crystal & theory & remark & formation energy (against H2O(g), CH4(g) and H2(g)) [eV] \\
\hline
cyclo[CH(O)CHCHCHCH] adsorbed on Ru(10-11) & RPBE//rev-vdW-DF2 & the same calculation in rev-vdW-DF2 missed its lab check & 6.23 \\